Simulation summary

## (101) surface of α-cristobalite SiO₂ with a single-silanol density of 4.9 nm⁻², C atom (in C9H16HfN2; bonded to 3 H and N; one of 3 alike) of the adsorbed product of the step O-Hf(C5H5)(NMe2)2* + H → O-Hf(C5H5)(NMe2)(NMeCH2)* + H2 (earlier: HfCp(NMe2)3 binds at O-H and loses NMe2 as HNMe2), coverage 0.61 per nm²
HSE06 ΔSCF on r2SCAN+rVV10 geometries results
remark: not checked against measurements; the product may have lower forms
core-level C 1s binding-energy shift (relative to C bonded to 3 H and N in gaseous HfCp(NMe2)3): 0.37 eV